Calculated properties

According to DFT-r2SCAN, an In atom (bonded to 6 O; 3.91 Å from the defect) at an O vacancy (charge +2; the missing O was bonded to 2 In and 1 Ga; nearest metals In at 2.0 Å, In at 2.2 Å, Ga at 2.3 Å, In at 3.6 Å and Zn at 3.8 Å) in non-crystalline In–Ga–Zn oxide with [In]:[Ga]:[Zn] = 10:1:1 (remark: not checked against measurements; a learned potential made the glass; includes a lasting rearrangement of the glass; without the cell's charged background, about 0.2 eV higher per unit of positive charge; with the core hole its sign may differ) has an initial-state In 1s core-level shift (CLS) from the mean In binding energy in the defect-free film of 0.21 eV and an initial-state In 1s core-level binding energy shift relative to the same atom in the defect-free structure of 0.20 eV.
According to DFT-r2SCAN, an In atom (neighbours O at 2.07, 2.10, 2.11, 2.13 and 2.34 Å; nearest metal Zn at 2.94 Å; 2.56 Å from the defect) at interstitial H (charge +1; as a hydroxyl; nearest metals In at 2.6 Å, Ga at 2.6 Å, In at 2.8 Å, In at 3.1 Å and In at 3.1 Å) in non-crystalline In–Ga–Zn oxide with [In]:[Ga]:[Zn] = 3:2:1 (remark: not checked against measurements; a learned potential made the glass; includes a lasting rearrangement of the glass; without the cell's charged background, about 0.2 eV higher per unit of positive charge; with the core hole its sign may differ) has an initial-state In 1s core-level shift (CLS) from the mean In binding energy in the defect-free film of -0.02 eV and an initial-state In 1s core-level binding energy shift relative to the same atom in the defect-free structure of -0.32 eV.
At the DFT-r2SCAN level, an In atom (bonded to 4 O; 2.97 Å from the defect) at an O vacancy holding two H (charge +2; as one H on metal and a hydroxyl; the missing O was bonded to 3 In and 1 Zn; nearest metals Zn at 1.7 Å, In at 2.2 Å, In at 2.3 Å, In at 2.5 Å and Zn at 3.0 Å) in amorphous form of InGaZnO4 (remark: not checked against measurements; a learned potential made the glass; without the cell's charged background, about 0.2 eV higher per unit of positive charge; with the core hole its sign may differ) shows an initial-state In 1s core-level shift (CLS) from the mean In binding energy in the defect-free film of 0.65 eV and an initial-state In 1s core-level binding energy shift relative to the same atom in the defect-free structure of 0.15 eV.
According to DFT-r2SCAN, an In atom (bonded to 5 O; 3.20 Å from the defect) at an O vacancy holding one H (charge -1; as H on metal; the missing O was bonded to 1 In, 1 Ga and 2 Zn; nearest metals Zn at 1.6 Å, In at 2.0 Å, In at 2.2 Å, Zn at 2.3 Å and Ga at 3.0 Å) in non-crystalline In–Ga–Zn oxide with [In]:[Ga]:[Zn] = 4:2:3 (remark: not checked against measurements; a learned potential made the glass; it may ionize in a larger cell; metals trap two of the electrons, and in HSE06 such forms are almost never as stable as charge +1; without the cell's charged background, about 0.2 eV higher per unit of positive charge; with the core hole its sign may differ) has an initial-state In 1s core-level shift (CLS) from the mean In binding energy in the defect-free film of 0.27 eV and an initial-state In 1s core-level binding energy shift relative to the same atom in the defect-free structure of -0.35 eV.
At the DFT-r2SCAN level, an In atom (neighbours O at 2.01, 2.09, 2.20, 2.23 and 2.26 Å; nearest metal Ga at 3.04 Å) in indium gallium oxide (amorphous, 1 In per 2 Ga) (defect-free, melt-quenched sample 2) (remark: not checked against measurements; a learned potential made the glass) shows an initial-state In 1s core-level shift (CLS) from the mean In binding energy in the defect-free film of 0.37 eV.
At the DFT-r2SCAN level, an In atom (bonded to 5 O; to 6 O without the defect; 2.36 Å from the defect) at an O vacancy holding one H (charge -1; as H on metal; the missing O was bonded to 3 In; nearest metals In at 1.5 Å, In at 2.1 Å, In at 2.4 Å, Zn at 2.4 Å and In at 3.6 Å) in indium zinc oxide (amorphous, 2 In per 1 Zn) (remark: not checked against measurements; a learned potential made the glass; it may ionize in a larger cell; metals trap two of the electrons, and in HSE06 such forms are almost never as stable as charge +1; includes a lasting rearrangement of the glass; without the cell's charged background, about 0.2 eV higher per unit of positive charge; with the core hole its sign may differ) shows an initial-state In 1s core-level shift (CLS) from the mean In binding energy in the defect-free film of 0.43 eV and an initial-state In 1s core-level binding energy shift relative to the same atom in the defect-free structure of 0.74 eV.
According to DFT-r2SCAN, an In atom (bonded to 5 O and 1 H; to 6 O without the defect; 2.08 Å from the defect) at an O vacancy holding two H (charge 0; as two H on metals; the missing O was bonded to 3 In and 1 Zn; nearest metals In at 2.1 Å, Zn at 2.1 Å, In at 2.2 Å, In at 2.6 Å and Zn at 2.9 Å) in indium zinc oxide (amorphous, 1 In per 3 Zn) (remark: not checked against measurements; a learned potential made the glass; with the core hole its sign may differ) has an initial-state In 1s core-level shift (CLS) from the mean In binding energy in the defect-free film of 0.25 eV and an initial-state In 1s core-level binding energy shift relative to the same atom in the defect-free structure of 0.19 eV.
According to DFT-r2SCAN, an In atom (bonded to 5 O; 2.56 Å from the defect) at interstitial H (charge -1; as a hydroxyl; nearest metals Ga at 2.3 Å, In at 2.4 Å, In at 2.6 Å, Zn at 2.7 Å and In at 2.7 Å) in non-crystalline In–Ga–Zn oxide with [In]:[Ga]:[Zn] = 4:1:1 (remark: not checked against measurements; a learned potential made the glass; metals trap two of the electrons, and in HSE06 such forms are almost never as stable as charge +1; without the cell's charged background, about 0.2 eV higher per unit of positive charge; with the core hole its sign may differ) has an initial-state In 1s core-level shift (CLS) from the mean In binding energy in the defect-free film of -0.03 eV and an initial-state In 1s core-level binding energy shift relative to the same atom in the defect-free structure of -0.03 eV.
At the DFT-r2SCAN level, an In atom (bonded to 6 O; 3.25 Å from the defect) at an O vacancy holding two H (charge +2; as one H on metal and a hydroxyl; the missing O was bonded to 2 In and 2 Ga; nearest metals Ga at 2.0 Å, In at 2.2 Å, Ga at 2.2 Å, In at 2.7 Å and Ga at 3.4 Å) in amorphous In-Ga oxide (In:Ga = 3:1) (remark: not checked against measurements; a learned potential made the glass; without the cell's charged background, about 0.2 eV higher per unit of positive charge; with the core hole its sign may differ) shows an initial-state In 1s core-level shift (CLS) from the mean In binding energy in the defect-free film of -0.57 eV and an initial-state In 1s core-level binding energy shift relative to the same atom in the defect-free structure of 0.02 eV.
At the DFT-r2SCAN level, an In atom (bonded to 6 O; 2.91 Å from the defect) at interstitial H (charge +1; as a hydroxyl; nearest metals In at 2.5 Å, Ga at 2.6 Å, In at 2.7 Å, In at 2.7 Å and In at 2.8 Å) in non-crystalline In–Ga–Zn oxide with [In]:[Ga]:[Zn] = 3:1:1 (remark: not checked against measurements; a learned potential made the glass; without the cell's charged background, about 0.2 eV higher per unit of positive charge; with the core hole its sign may differ) shows an initial-state In 1s core-level shift (CLS) from the mean In binding energy in the defect-free film of 0.04 eV and an initial-state In 1s core-level binding energy shift relative to the same atom in the defect-free structure of 0.17 eV.
At the DFT-r2SCAN level, an In atom (bonded to 4 O; 3.82 Å from the defect) at an O vacancy (charge +2; the missing O was bonded to 2 Ga and 1 Zn; nearest metals Ga at 2.1 Å, Zn at 2.4 Å, Zn at 3.1 Å, Ga at 3.2 Å and Zn at 3.5 Å) in non-crystalline In–Ga–Zn oxide with [In]:[Ga]:[Zn] = 1:1:2 (remark: not checked against measurements; a learned potential made the glass; without the cell's charged background, about 0.2 eV higher per unit of positive charge; with the core hole its sign may differ) shows an initial-state In 1s core-level shift (CLS) from the mean In binding energy in the defect-free film of 0.05 eV and an initial-state In 1s core-level binding energy shift relative to the same atom in the defect-free structure of -0.02 eV.
At the DFT-r2SCAN level, an In atom (bonded to 5 O and 1 H; to 6 O without the defect; 1.93 Å from the defect) at an O vacancy holding one H (charge +1; as H on metal; the missing O was bonded to 1 In and 3 Zn; nearest metals Zn at 1.8 Å, In at 2.1 Å, Zn at 2.4 Å, Zn at 2.4 Å and In at 3.6 Å) in non-crystalline In–Ga–Zn oxide with [In]:[Ga]:[Zn] = 5:1:6 (remark: not checked against measurements; a learned potential made the glass; without the cell's charged background, about 0.2 eV higher per unit of positive charge; with the core hole its sign may differ) shows an initial-state In 1s core-level shift (CLS) from the mean In binding energy in the defect-free film of -0.03 eV and an initial-state In 1s core-level binding energy shift relative to the same atom in the defect-free structure of 0.38 eV.
According to DFT-r2SCAN, an In atom (bonded to 4 O; to 5 O without the defect; 3.89 Å from the defect) at an O vacancy holding one H (charge -1; as H on metal; the missing O was bonded to 1 In and 2 Ga; nearest metals In at 1.5 Å, Ga at 1.7 Å, Ga at 2.7 Å, Ga at 3.5 Å and In at 3.7 Å) in indium gallium oxide (amorphous, 1 In per 1 Ga) (remark: not checked against measurements; a learned potential made the glass; metals trap two of the electrons, and in HSE06 such forms are almost never as stable as charge +1; without the cell's charged background, about 0.2 eV higher per unit of positive charge; with the core hole its sign may differ) has an initial-state In 1s core-level shift (CLS) from the mean In binding energy in the defect-free film of 0.65 eV and an initial-state In 1s core-level binding energy shift relative to the same atom in the defect-free structure of 0.42 eV.
At the DFT-r2SCAN level, an In atom (bonded to 6 O; 3.29 Å from the defect) at interstitial H (charge -1; as a hydroxyl; nearest metals In at 2.6 Å, In at 2.7 Å, In at 3.0 Å, In at 3.2 Å and In at 3.2 Å) in amorphous In2O3 (remark: not checked against measurements; a learned potential made the glass; it may ionize in a larger cell; metals trap two of the electrons, and in HSE06 such forms are almost never as stable as charge +1; includes a lasting rearrangement of the glass; without the cell's charged background, about 0.2 eV higher per unit of positive charge; with the core hole its sign may differ) shows an initial-state In 1s core-level shift (CLS) from the mean In binding energy in the defect-free film of -0.22 eV and an initial-state In 1s core-level binding energy shift relative to the same atom in the defect-free structure of -0.02 eV.
According to DFT-r2SCAN, an In atom (bonded to 6 O; 3.64 Å from the defect) at an O vacancy holding one H (charge -1; as H on metal; the missing O was bonded to 1 In, 2 Ga and 1 Zn; nearest metals Zn at 1.5 Å, Ga at 1.8 Å, Ga at 2.1 Å, Zn at 2.6 Å and In at 3.6 Å) in non-crystalline In–Ga–Zn oxide with [In]:[Ga]:[Zn] = 2:3:1 (remark: not checked against measurements; a learned potential made the glass; metals trap two of the electrons, and in HSE06 such forms are almost never as stable as charge +1; without the cell's charged background, about 0.2 eV higher per unit of positive charge; with the core hole its sign may differ) has an initial-state In 1s core-level shift (CLS) from the mean In binding energy in the defect-free film of 0.12 eV and an initial-state In 1s core-level binding energy shift relative to the same atom in the defect-free structure of -0.05 eV.
According to DFT-r2SCAN, an In atom (bonded to 6 O; 2.88 Å from the defect) at interstitial H (charge -1; as a hydroxyl; nearest metals Zn at 2.5 Å, Zn at 2.6 Å, In at 2.7 Å, In at 2.9 Å and Zn at 2.9 Å) in non-crystalline In–Ga–Zn oxide with [In]:[Ga]:[Zn] = 2:1:3 (remark: not checked against measurements; a learned potential made the glass; it may ionize in a larger cell; metals trap two of the electrons, and in HSE06 such forms are almost never as stable as charge +1; without the cell's charged background, about 0.2 eV higher per unit of positive charge; with the core hole its sign may differ) has an initial-state In 1s core-level shift (CLS) from the mean In binding energy in the defect-free film of 0.25 eV and an initial-state In 1s core-level binding energy shift relative to the same atom in the defect-free structure of -0.10 eV.